First-principles data

With DFT-r2SCAN, we obtain for Ga3 O6 Zr1 (Pc) a density ρ of 5.95 g cm⁻³, a signed distance to the hull of all other phases (positive above) of 45 meV/atom and an energy of cohesion of 5.60 eV/atom.

Calculations on ScAl4Bi4 (P21/m) with a learned potential, harmonic, on a structure that the potential relaxed and DFT didn't yield a wavenumber of the lowest-lying q = 0 optical phonon computed with an ML potential (negative for an unstable mode) of 3 cm⁻¹, a ML-potential frequency of the top Gamma-point phonon excluding the LO shift of 334 cm⁻¹, a lowest cell-doubling zone-boundary phonon frequency (MLIP, imaginary modes shown as negative) of 2 cm⁻¹, a wavenumber of the largest imaginary mode from a machine-learned force field (written as negative, 0 if absent) of 0 cm⁻¹, an upper limit of the phonon spectrum predicted by an ML potential of 341 cm⁻¹ and a mean phonon frequency ⟨ω⟩ (MLIP) of 158 cm⁻¹.